First-principles data

Calculations on interstitial O in a stack of monoclinic HfO2(001) between Ti3AlC(001) electrodes (4.7 Å from the electrode's outer plane at interface 1, in the monoclinic HfO2, 7.5×10¹³ per cm²) with LAK (remark: one site in one model; the defect moves or rebonds away from this site; includes a wider rearrangement of the stack; far spins add noise; only one void was searched; not checked against measurements) yield a formation energy at the electrode's Fermi level (against O2 molecules) of -5.55 eV.